[HSE06 hybrid DFT] monoclinic hafnium(IV) oxide in P21/c, monoclinic, Sc atom occupying a Hf lattice site paired with Cu at an interstitial site, total spin moment of 1 μB in the -1 charge state and 0 μB in the -2 charge state (remark: one charge is never the lowest (negative U)): total mass-weighted distortion ΔQ (-1/-2) = 2.51 amu^½ Å, maximum atomic displacement between charge states -1 and -2 = 0.14 Å